DFT results

crystal; symmetry; theory; result
LaLuCd2In2; P3m1, #156; DFT (r2SCAN); E_form -0.53 eV per atom
Heusler LuNi2Sn; Fm-3m, #225; DFT (r2SCAN); "width of the hyperbolic energy window 0.00 eV; chroma C* 13; CIELAB L* 76; a* (redness/greenness) 6; CIELAB b* 12; smallest principal plasma frequency ħω_p 4.06 eV"